[r2SCAN+rVV10] Li6WN4 (lithium nitridotungstate) (P4_2/nmc): density = 4.37 g/cm³, energy above competing phases = -239 meV/atom, cohesive energy = 4.32 eV/atom
[r2SCAN+rVV10] ThClF3 (Pnma): density = 6.85 g/cm³, cohesive energy = 6.06 eV/atom
[r2SCAN+rVV10] La4O4ICl3 (P4mm): density = 5.62 g/cm³, energy above competing phases = 12 meV/atom, cohesive energy = 6.26 eV/atom
[r2SCAN+D4] cuprous bromide-IV: density = 5.51 g/cm³, energy above competing phases = 55 meV/atom [measured: CuBr (F-43m): density 5.05 g/cm³]
[r2SCAN+rVV10] vacancy-ordered double perovskite cesium hexaiodoplatinate: density = 5.58 g/cm³, energy above competing phases = -77 meV/atom, cohesive energy = 2.79 eV/atom
[r2SCAN+rVV10] Yb (ytterbium) (Fm-3m): density = 8.45 g/cm³, cohesive energy = 2.24 eV/atom, states at Fermi level = 0.702 per eV per atom [measured: Yb (fcc, Fm-3m): density 6.96 g/cm³, cohesive energy 152.3 kJ/mol, or 1.578 eV per atom (sublimation enthalpy at 298 K)]
[r2SCAN] SnPd6Sr (P4/mmm): density = 10.13 g/cm³, energy above competing phases = 90 meV/atom, cohesive energy = 4.14 eV/atom, states at Fermi level = 0.32 per eV per atom
[r2SCAN] KPbBiF6 (Imm2): density = 6.26 g/cm³, energy above competing phases = 14 meV/atom
[r2SCAN] Au2ThLa (Amm2): density = 11.73 g/cm³, energy above competing phases = 17 meV/atom, cohesive energy = 4.95 eV/atom, states at Fermi level = 0.85 per eV per atom
[r2SCAN+rVV10] Na2SnSe3 (Cc): density = 3.70 g/cm³, cohesive energy = 3.20 eV/atom [measured: Na2SnSe3 (orthorhombic): density 3.86 g/cm³ (single crystal, calculated from X-ray cell)]
[PBE] Os (osmium) (P6_3/mmc): density = 22.13 g/cm³, energy above competing phases = 1 meV/atom, cohesive energy = 8.41 eV/atom, states at Fermi level = 0.62 per eV per atom [measured: density 22.48 g/cm³ (hcp, 293 K), cohesive energy 791 kJ/mol (sublimation enthalpy)]
[r2SCAN+rVV10] NbOCl2F (Cmc2_1): density = 3.09 g/cm³, energy above competing phases = -3 meV/atom, cohesive energy = 5.04 eV/atom
[PBE] Be3Co (Pm-3m): density = 4.28 g/cm³, energy above competing phases = 28 meV/atom, cohesive energy = 4.28 eV/atom, states at Fermi level = 0.57 per eV per atom
[r2SCAN] CaCuAs (P63/mmc): density = 4.98 g/cm³, energy above competing phases = -87 meV/atom, cohesive energy = 3.90 eV/atom
[r2SCAN+rVV10] Th3AsO5 (C2/m): density = 9.81 g/cm³, cohesive energy = 7.77 eV/atom
[PBE] ThIr5 (P6/mmm): density = 18.44 g/cm³, energy above competing phases = 33 meV/atom, cohesive energy = 7.58 eV/atom, states at Fermi level = 1.11 per eV per atom